According to GGA-PBE, wurtzite ZnSe (10-10) (film thickness 6.9 Å) (remark: doubtful: it includes the strain energy of another functional's geometry) has a surface energy per unit area of 0.26 J/m^2. When ZnSe (F-43m) is measured, the surface energy is 0.6 J/m² ((110) face, fracture energy, fracture experiments). At the GGA-PBE level, ordered Cd0.2Hg0.2Zn0.6S (11-20) (R3m) (film thickness 3.9 Å) (remark: doubtful: it includes the strain energy of another functional's geometry) shows a surface energy per unit area of 0.21 J/m^2.